DFT results

Q: What does MACE-MPA-0 (machine-learned potential) give for rhombohedral Sn7STe6 (space group R-3m)?
A: The Voigt–Reuss–Hill shear modulus is 20.38 GPa, the E_Hill is 52.18 GPa, the c11 is 65.57 GPa, the c12 is 23.16 GPa, the c13 is 31.18 GPa and the c33 is 54.38 GPa.

Task: estimate the SevenNet-0 (machine-learned potential) result for tetragonal Ag2InO4 (space group I4_1/a).
Answer: Voigt–Reuss–Hill shear modulus 39.81 GPa, E_Hill 107.4 GPa, c11 184.9 GPa, c12 87.34 GPa, c13 82.37 GPa and c33 195.7 GPa

Q: What does PET-MAD-S 1.6 (machine-learned potential) give for ScSeF (space group P63/mmc)?
A: The Voigt–Reuss–Hill shear modulus is 51.58 GPa, the E_Hill is 133.0 GPa, the c11 is 182.9 GPa, the c12 is 109.1 GPa, the c13 is 48.75 GPa and the c33 is 177.1 GPa.

Q: What does MACE-MPA-0 (machine-learned potential) give for BeZnSnPbAs4 (space group I-4)?
A: The Voigt–Reuss–Hill shear modulus is 25.02 GPa, the E_Hill is 65.81 GPa, the c11 is 80.45 GPa, the c12 is 47.08 GPa, the c13 is 48.63 GPa and the c33 is 84.90 GPa.